H–Ir pair (neutral atoms, isolated), lowest-energy state found, with respect to the isolated atoms; scalar-relativistic r²SCAN (remark: not checked against measurements); pair potential V(r) at r = 0.3 Å 513.2 eV; pair potential V(r) at r = 0.35 Å 353.1 eV; pair potential V(r) at r = 0.4 Å 250.0 eV
an isolated pair of neutral Mn and La atoms, lowest electronic state found, relative to the separate atoms; scalar-relativistic r²SCAN (remark: not checked against measurements; r2SCAN's free La atom has a configuration that isn't the lowest in CCSD(T)); pair potential V(r) at r = 1.6 Å 4.372 eV; pair potential V(r) at r = 1.8 Å -0.120 eV; pair potential V(r) at r = 2 Å -1.196 eV
an isolated pair of neutral N and Ca atoms, lowest electronic state found, relative to the separate atoms; scalar-relativistic PBE0 (remark: not checked against measurements); pair potential V(r) at r = 1.5 Å 0.417 eV; pair potential V(r) at r = 1.6 Å -0.583 eV; pair potential V(r) at r = 1.8 Å -1.354 eV
P–Mo pair (neutral atoms, isolated), lowest-energy state found, with respect to the isolated atoms; scalar-relativistic MP2 (remark: not checked against measurements; less sure, as one determinant describes the pair poorly); pair potential V(r) at r = 1.1 Å 68.04 eV
an isolated pair of neutral Ti and Pt atoms, lowest electronic state found, relative to the separate atoms; scalar-relativistic PBE0 (remark: not checked against measurements); pair potential V(r) at r = 0.7 Å 696.0 eV; pair potential V(r) at r = 0.8 Å 399.0 eV; pair potential V(r) at r = 0.9 Å 235.1 eV
Na–Cr pair (neutral atoms, isolated), lowest-energy state found, with respect to the isolated atoms; scalar-relativistic r²SCAN (remark: not checked against measurements); pair potential V(r) at r = 0.15 Å 9247.5 eV; pair potential V(r) at r = 0.2 Å 5272.1 eV; pair potential V(r) at r = 0.25 Å 3301.1 eV; pair potential V(r) at r = 0.3 Å 2231.8 eV; pair potential V(r) at r = 0.35 Å 1570.8 eV; pair potential V(r) at r = 0.4 Å 1091.2 eV
Ga–Os pair (neutral atoms, isolated), lowest-energy state found, with respect to the isolated atoms; scalar-relativistic ωB97M-V (remark: not checked against measurements); pair potential V(r) at r = 0.8 Å 464.5 eV; pair potential V(r) at r = 0.9 Å 280.4 eV
As–Pd pair (neutral atoms, isolated), lowest-energy state found, with respect to the isolated atoms; scalar-relativistic r²SCAN (remark: not checked against measurements); pair potential V(r) at r = 0.7 Å 704.8 eV; pair potential V(r) at r = 0.8 Å 433.8 eV; pair potential V(r) at r = 0.9 Å 272.2 eV; pair potential V(r) at r = 1 Å 169.3 eV; pair potential V(r) at r = 1.1 Å 103.4 eV; pair potential V(r) at r = 1.2 Å 62.99 eV
B–Xe pair (neutral atoms, isolated), lowest-energy state found, with respect to the isolated atoms; scalar-relativistic CCSD(T) (remark: not checked against measurements); pair potential V(r) at r = 0.15 Å 8903.6 eV; pair potential V(r) at r = 0.25 Å 3251.9 eV; pair potential V(r) at r = 0.3 Å 2148.0 eV; pair potential V(r) at r = 0.35 Å 1497.6 eV; pair potential V(r) at r = 0.4 Å 1090.2 eV; pair potential V(r) at r = 0.45 Å 815.5 eV
Ar–V pair (neutral atoms, isolated), lowest-energy state found, with respect to the isolated atoms; scalar-relativistic r²SCAN (remark: not checked against measurements); pair potential V(r) at r = 0.5 Å 870.0 eV; pair potential V(r) at r = 0.6 Å 518.0 eV; pair potential V(r) at r = 0.7 Å 315.4 eV
an isolated pair of neutral He and Ta atoms, lowest electronic state found, relative to the separate atoms; scalar-relativistic PBE0 (remark: not checked against measurements; lacks spin-orbit coupling, which matters here); pair potential V(r) at r = 1.2 Å 8.358 eV; pair potential V(r) at r = 1.3 Å 5.206 eV; pair potential V(r) at r = 1.4 Å 3.242 eV; pair potential V(r) at r = 1.5 Å 2.047 eV; pair potential V(r) at r = 1.6 Å 1.336 eV; pair potential V(r) at r = 1.8 Å 0.681 eV
an isolated pair of neutral Ti and Fe atoms, lowest electronic state found, relative to the separate atoms; scalar-relativistic LDA (remark: not checked against measurements); pair potential V(r) at r = 0.2 Å 10625.9 eV; pair potential V(r) at r = 0.25 Å 6512.4 eV; pair potential V(r) at r = 0.3 Å 4163.3 eV; pair potential V(r) at r = 0.35 Å 2789.0 eV; pair potential V(r) at r = 0.4 Å 1956.4 eV; pair potential V(r) at r = 0.45 Å 1425.1 eV
an isolated pair of neutral Zr and Tl atoms, lowest electronic state found, relative to the separate atoms; scalar-relativistic PBE0 (remark: not checked against measurements); pair potential V(r) at r = 0.8 Å 723.5 eV; pair potential V(r) at r = 0.9 Å 442.6 eV; pair potential V(r) at r = 1 Å 278.5 eV
Se–Cd pair (neutral atoms, isolated), lowest-energy state found, with respect to the isolated atoms; scalar-relativistic PBE0 (remark: not checked against measurements); pair potential V(r) at r = 0.3 Å 9886.8 eV; pair potential V(r) at r = 0.35 Å 6661.5 eV; pair potential V(r) at r = 0.4 Å 4714.7 eV; pair potential V(r) at r = 0.45 Å 3338.1 eV; pair potential V(r) at r = 0.5 Å 2383.5 eV; pair potential V(r) at r = 0.6 Å 1319.1 eV
an isolated pair of neutral Fe and Os atoms, lowest electronic state found, relative to the separate atoms; scalar-relativistic Hartree-Fock (remark: not checked against measurements); pair potential V(r) at r = 0.3 Å 10795.6 eV; pair potential V(r) at r = 0.35 Å 7146.9 eV; pair potential V(r) at r = 0.4 Å 4829.9 eV; pair potential V(r) at r = 0.45 Å 3370.4 eV; pair potential V(r) at r = 0.5 Å 2418.9 eV; pair potential V(r) at r = 0.6 Å 1306.7 eV
P–Os pair (neutral atoms, isolated), lowest-energy state found, with respect to the isolated atoms; scalar-relativistic r²SCAN (remark: not checked against measurements; lacks spin-orbit coupling, which matters here); pair potential V(r) at r = 1.5 Å 6.633 eV; pair potential V(r) at r = 1.6 Å 1.574 eV; pair potential V(r) at r = 1.8 Å -3.211 eV; pair potential V(r) at r = 2 Å -4.238 eV
Li–Kr pair (neutral atoms, isolated), lowest-energy state found, with respect to the isolated atoms; scalar-relativistic r²SCAN (remark: not checked against measurements); pair potential V(r) at r = 0.35 Å 677.5 eV; pair potential V(r) at r = 0.4 Å 500.9 eV; pair potential V(r) at r = 0.45 Å 373.6 eV; pair potential V(r) at r = 0.5 Å 280.9 eV; pair potential V(r) at r = 0.6 Å 165.4 eV; pair potential V(r) at r = 0.7 Å 104.1 eV
Al–Pb pair (neutral atoms, isolated), lowest-energy state found, with respect to the isolated atoms; scalar-relativistic LDA (remark: not checked against measurements); pair potential V(r) at r = 0.25 Å 9978.1 eV; pair potential V(r) at r = 0.3 Å 6412.7 eV; pair potential V(r) at r = 0.35 Å 4331.9 eV; pair potential V(r) at r = 0.4 Å 3029.5 eV; pair potential V(r) at r = 0.45 Å 2164.4 eV; pair potential V(r) at r = 0.5 Å 1575.3 eV
Si–Sc pair (neutral atoms, isolated), lowest-energy state found, with respect to the isolated atoms; scalar-relativistic CCSD(T) (remark: not checked against measurements); pair potential V(r) at r = 1 Å 75.96 eV; pair potential V(r) at r = 1.1 Å 48.14 eV; pair potential V(r) at r = 1.2 Å 30.56 eV; pair potential V(r) at r = 1.3 Å 19.59 eV; pair potential V(r) at r = 1.4 Å 12.65 eV; pair potential V(r) at r = 1.5 Å 8.121 eV
Co–Tl pair (neutral atoms, isolated), lowest-energy state found, with respect to the isolated atoms; scalar-relativistic ωB97M-V (remark: not checked against measurements; lacks spin-orbit coupling, which matters here); pair potential V(r) at r = 1 Å 184.1 eV; pair potential V(r) at r = 1.1 Å 119.4 eV; pair potential V(r) at r = 1.2 Å 78.26 eV; pair potential V(r) at r = 1.3 Å 51.10 eV; pair potential V(r) at r = 1.4 Å 33.31 eV; pair potential V(r) at r = 1.5 Å 21.80 eV
B–Au pair (neutral atoms, isolated), lowest-energy state found, with respect to the isolated atoms; scalar-relativistic LDA (remark: not checked against measurements); pair potential V(r) at r = 1.1 Å 22.39 eV; pair potential V(r) at r = 1.2 Å 11.47 eV; pair potential V(r) at r = 1.3 Å 4.671 eV; pair potential V(r) at r = 1.4 Å 0.440 eV; pair potential V(r) at r = 1.5 Å -2.142 eV; pair potential V(r) at r = 1.6 Å -3.651 eV
Ti–Rh pair (neutral atoms, isolated), lowest-energy state found, with respect to the isolated atoms; scalar-relativistic r²SCAN (remark: not checked against measurements; r2SCAN's free Ti atom has a configuration that isn't the lowest in CCSD(T)); pair potential V(r) at r = 1.5 Å 1.961 eV; pair potential V(r) at r = 1.6 Å -1.422 eV; pair potential V(r) at r = 1.8 Å -4.156 eV
Ne–Zn pair (neutral atoms, isolated), lowest-energy state found, with respect to the isolated atoms; scalar-relativistic r²SCAN (remark: not checked against measurements); pair potential V(r) at r = 0.45 Å 806.9 eV; pair potential V(r) at r = 0.5 Å 590.2 eV; pair potential V(r) at r = 0.6 Å 336.8 eV; pair potential V(r) at r = 0.7 Å 204.8 eV; pair potential V(r) at r = 0.8 Å 128.3 eV; pair potential V(r) at r = 0.9 Å 78.83 eV
pair of neutral Hg atoms in vacuum, lowest-energy state found, with respect to the isolated atoms; scalar-relativistic ωB97M-V (remark: not checked against measurements); pair potential V(r) at r = 0.45 Å 8308.1 eV; pair potential V(r) at r = 0.5 Å 5783.3 eV; pair potential V(r) at r = 0.6 Å 3046.5 eV; pair potential V(r) at r = 0.7 Å 1726.2 eV; pair potential V(r) at r = 0.8 Å 1021.1 eV; pair potential V(r) at r = 0.9 Å 626.2 eV